Calculated properties

[PBEsol] CdTiCl6 (No. 148): formation energy = -1.37 eV/atom
[PBEsol] Ba4Zn6AlTlSn8 (No. 121): formation energy = -0.42 eV/atom
[PBEsol] In5AlP5Sb (No. 156): formation energy = -0.19 eV/atom
[SevenNet-0+D3(BJ) (machine-learned potential)] NaTaO2 (P63/mmc): formation energy = -2.32 eV/atom
[BEEF-vdW] YPd5Te (No. 123): formation energy = -0.62 eV/atom
[SevenNet-l3i5+D3(BJ) (machine-learned potential)] Sc2CI2 (No. 166), initialized in the R-3m phase: formation energy = -1.17 eV/atom
[LDA] Ca2ScTaO6 (No. 123) (remark: doubtful: it includes the strain energy of another functional's geometry): formation energy = -3.41 eV/atom
[LDA] Fe2Co2Ga (No. 166): formation energy = -0.15 eV/atom